First-principles data

Pb$_{2}$TlCsBr$_{6}$ (space group Pmn2$_{1}$) by PBE (remark: doubtful) -> harmonic average of the effective mass of holes over crystal directions 2.562 m_0